DFT results

We ran r²SCAN on orthorhombic YAg2Al5 in Immm and found that its ⟨V_Bader⟩(Y) is 17.4 Å3, its ⟨V_Bader⟩(Ag) is 29.7 Å3 and its ⟨V_Bader⟩(Al) is 14.5 Å3.

When monoclinic Y4BiSb2As in P2/m is calculated with HSE, the calculated E_gap is 0.00 eV.

We ran r²SCAN+rVV10 on C12H14N4 in P-1 and found that its electron effective mass mn* (density of states) is 2.1 m₀, its effective density of states at the conduction band edge at 300 K is 7.8e+19 cm⁻³, its energy separation to the next conduction band is 1.30 eV, its mh* is 3.2 m₀, its mdh* is 4.6 m₀ and its effective DOS Nv (T = 300 K) is 2.5e+20 cm⁻³.

We ran r²SCAN on orthorhombic CaCuMg14O16 in Pmmm and found that its net magnetic moment μ is 0.00 Bohr magnetons per atom.

When monoclinic Cs2Mg3Br8 in C2/m is calculated with r²SCAN+rVV10 shifted to the HSE06 gap, the photon energy at which the direct absorption coefficient reaches 1 μm⁻¹ is 5.13 eV, the calculated excess of the optical onset over the energy gap is 0.14 eV, the photon energy at which the direct absorption coefficient reaches 10 μm⁻¹ is 6.49 eV, the direct absorption coefficient at 589 nm is 0.00 per μm and the photovoltaic efficiency limit of a 0.5 μm film from direct optical transitions is 0.0 %.

We ran r²SCAN on orthorhombic TlRa2Cu2CmO7 in Pmm2 and found that its formation energy relative to the convex hull is 9 meV per atom, its atomization energy per atom is 4.74 eV atom⁻¹, its calculated density is 9.48 g/cm^3, its M_tot is 0.00 μB per formula unit and its formation energy per atom including spin-orbit coupling is -1.924 eV atom⁻¹.

We ran r²SCAN on CsCl-type ScCo (remark: metallic, and in good metals electrons carry most of the heat) and found that its B/G ratio is 1.52, its vl is 5.83 km s⁻¹, its vt is 3.45 km s⁻¹, its mean sound velocity vm is 3.82 km s⁻¹, its Debye characteristic temperature is 457 K and its minimum lattice contribution to the thermal conductivity is 1.1 W m⁻¹ K⁻¹. Experiment gives it a Debye temperature of 446 K (CsCl type, calorimetric, extrapolated to 0 K).

When orthorhombic Sr2TlSi2 in Cmmm is calculated with r²SCAN, the plasma frequency is 4.32 eV, the Fermi-surface rms average of vF is 7.08 ×10⁵ m/s, the bulk resistivity × electron mean free path is 19.7 ×10⁻¹⁶ Ω m², the smallest principal plasma frequency is 3.40 eV, the ħω_p (max) is 4.89 eV and the ρ0λ along the best axis is 16.2 ×10⁻¹⁶ Ω m².